{"formula": "MnSn4", "sg": "No. 139", "case": "spin-unpolarized", "xc": "r2SCAN+rVV10", "V/N [Å³ per atom]": 22.9}